ZrMoN (P4/nmm)
functional: SG4
bulk modulus K: 264 GPa